With r2SCAN+rVV10, we obtain for a single Cu adatom on Ir(111) with a quarter monolayer of O (remark: the added element's arrangement is assumed) a shortest distance to an Ir atom at the most stable adsorption site of 2.50 Å, an adatom height at the lowest-energy site, relative to the outermost atom of the clean surface of 0.78 Å, a Bader charge at the most stable site of 0.38 e and a magnitude of the adatom's Hirshfeld magnetic moment (spin only) at the lowest-energy site of 0.00 μ_B.
Calculations on a single Ir adatom on a (1×1) Ir monolayer on Cu(111) with r2SCAN+rVV10 (remark: the adatom is partly embedded, or the surface buckles under it; the added element's arrangement is assumed) yield a shortest distance to an Ir atom at the most stable adsorption site of 2.47 Å, an adatom height at the lowest-energy site, relative to the outermost atom of the clean surface of 2.08 Å, a Bader charge at the most stable site of -0.03 e and a magnitude of the adatom's Hirshfeld magnetic moment (spin only) at the lowest-energy site of 0.00 μ_B.